{"compound": "SmRhSn", "space_group": "P-62m, hexagonal", "method": "DFT-r2SCAN", "SC gap with 4f magnetism ignored [meV]": 0.80, "pairing gap spread in the absence of 4f magnetic moments [%]": 43, "London penetration depth λ_L without 4f magnetic moments [nm]": 82, "coherence length ξ neglecting 4f moments [nm]": 44, "electronic heat capacity coefficient renormalised by electron-phonon coupling [mJ/(K² mol of formula units)]": 12, "density of states at the Fermi level for both spins [per eV per atom]": 0.93}
{"compound": "Nd3Ga", "space_group": "Pm-3m, cubic", "method": "DFT-r2SCAN", "SC gap with 4f magnetism ignored [meV]": 2.5, "pairing gap spread in the absence of 4f magnetic moments [%]": 20, "London penetration depth λ_L without 4f magnetic moments [nm]": 83, "coherence length ξ neglecting 4f moments [nm]": 11, "electronic heat capacity coefficient renormalised by electron-phonon coupling [mJ/(K² mol of formula units)]": 38, "density of states at the Fermi level for both spins [per eV per atom]": 1.36}
{"compound": "PrNiGe3", "space_group": "Cmmm, orthorhombic", "method": "DFT-r2SCAN", "SC gap with 4f magnetism ignored [meV]": 0.063, "London penetration depth λ_L without 4f magnetic moments [nm]": 60, "coherence length ξ neglecting 4f moments [nm]": 1500, "electronic heat capacity coefficient renormalised by electron-phonon coupling [mJ/(K² mol of formula units)]": 4.3, "density of states at the Fermi level for both spins [per eV per atom]": 0.26, "intraband plasma frequency Ω_p [eV]": 3.9}